Computed values

Si–N bond scission by aqueous HF/H3PO4 in the SiN_x model cluster Si(NH2)3-NHSiH3, 1 M pre-complexed etchant, +3 explicit H2O, associative route by ωB97M-V/C-PCM//B3LYP-D4 (remark: this method missed its lab check) → free energy ΔG of the fourth reaction intermediate referenced to infinitely separated reactants (adduct, 25 °C) -95.5 kJ mol⁻¹, Gibbs energy at 25 °C of the fifth transition state, in which the silicon–nitrogen bond breaks, measured from the separate reactants -54.8 kJ mol⁻¹
the aqueous cleavage of the Si-N bond of Si(NH2)2(OH)-N(SiH3)2 (a cluster model of silicon nitride) by HF with HCl, 3 further explicit waters, etchant at 1 mol/L, its parts already together, associative path by PBE0-D3(BJ)/SMD//B3LYP-D4 (remark: this method missed its lab check) → free energy ΔG of the fourth reaction intermediate referenced to infinitely separated reactants (adduct, 25 °C) -64.8 kJ mol⁻¹, ΔG (separated reactants → TS5, H transfer, T = 25 °C) -39.9 kJ mol⁻¹, ΔG of the fifth intermediate (adduct) vs. separated reactants at 25 °C -91.5 kJ mol⁻¹, free energy of the sixth transition state (Si-N bond breaking) relative to the isolated reactants at 25 °C -73.7 kJ mol⁻¹, ΔG_PC relative to isolated reactants (T = 25 °C) -132.2 kJ mol⁻¹
aqueous reaction Si(NH2)2(OH)-NH2 + H3PO4 + H3O⁺ (Si–N cleavage, silicon nitride cluster model), 1 M pre-complexed etchant, +3 explicit H2O, associative route by LC-ωPBE-D3(BJ)/SMD//B3LYP-D4 (remark: this method missed its lab check) → free energy ΔG of the fourth reaction intermediate referenced to infinitely separated reactants (adduct, 25 °C) -152.8 kJ mol⁻¹, Gibbs energy at 25 °C of the fifth transition state, in which the silicon–nitrogen bond breaks, measured from the separate reactants -104.7 kJ mol⁻¹, ΔG_PC relative to isolated reactants (T = 25 °C) -186.3 kJ mol⁻¹
the aqueous cleavage of the Si-O bond of SiF2-O in the ring SiF2O(SiH2O) (a cluster model of strained SiO2) by H3PO4, 3 further explicit waters, etchant at 1 mol/L, associative path by r2SCAN-D4/SMD//B3LYP-D4 (remark: this method missed its lab check) → free energy ΔG of the fourth reaction intermediate referenced to infinitely separated reactants (adduct, 25 °C) -25.7 kJ mol⁻¹, Gibbs energy at 25 °C of the fifth transition state, in which the silicon–oxygen bond breaks, measured from the separate reactants -20.4 kJ mol⁻¹, ΔG_PC relative to isolated reactants (T = 25 °C) -105.5 kJ mol⁻¹
the aqueous cleavage of the Si-N bond of Si(OSiH3)(NH2)2-NHSiH3 (a cluster model of silicon oxynitride) by water (helped by NH3), 3 further explicit waters, etchant at 1 mol/L, associative path by LC-ωPBE-D3(BJ)/SMD//B3LYP-D4 (remark: this method missed its lab check) → free energy ΔG of the fourth reaction intermediate referenced to infinitely separated reactants (adduct, 25 °C) 36.8 kJ mol⁻¹, ΔG of the fifth intermediate (adduct) vs. separated reactants at 25 °C 13.6 kJ mol⁻¹, free energy of the sixth transition state (Si-N bond breaking) relative to the isolated reactants at 25 °C 23.8 kJ mol⁻¹, ΔG_PC relative to isolated reactants (T = 25 °C) -35.1 kJ mol⁻¹